DFT results

Pt(111) without adsorbates, recoil ejection of Pt from the surface, outermost Pt atom (9 Pt–Pt bonds to the surface) given a recoil energy of 7.781 eV along the outward normal, 0.80 nm² cell, 0 K, single trajectory by r²SCAN molecular dynamics => rise of the Pt (at 21.26 fs) 0.58 Å, rise of the Pt (at 38.55 fs) 1.03 Å, rise of the Pt (at 61.22 fs) 1.56 Å, rise of the Pt (at 82.81 fs) 2.01 Å, rise of the Pt (at 114.23 fs) 2.54 Å, rise of the Pt (at 150.23 fs) 3.00 Å